Simulation summary

* Ca3InTe4 in Pm-3m: r2SCAN energy of formation -1.5 eV per atom
* In4AsP3 in P-43m: the Bethe-Salpeter equation for an X-ray absorption spectrum (on r2SCAN's bands) cross-section at the first peak of the P K edge by the Bethe-Salpeter equation 0.39 Mb
* VMo$_{2}$ in P-3m1: r2SCAN, harmonic lowest optical phonon at Γ (negative if imaginary) by r2SCAN 224 cm⁻¹, highest phonon at Γ without the LO shift by r2SCAN 261 cm⁻¹, lowest phonon among the waves that double the cell (negative if imaginary) by r2SCAN 132 cm⁻¹, most imaginary phonon (negative, or 0 if there is none) by r2SCAN 0 cm⁻¹, top of the phonon spectrum by r2SCAN 301 cm⁻¹, mean phonon frequency by r2SCAN 219 cm⁻¹
* Ta$_{5}$S$_{8}$ in P6$_{3}$/mmc: r2SCAN net moment 0.1 μB per atom